At the DFT-r2SCAN level, Zr2Co12Si7 (P-6) (remark: doubtful: the cells may be in different spin or electronic states, so their differences needn't come from the stated change) shows a lattice constant a of 8.968 Å and a lattice constant c of 3.556 Å. At the DFT-PBEsol level, Sr2MgZn (R3m) shows a lattice constant a of 4.739 Å and a lattice constant c of 22.61 Å.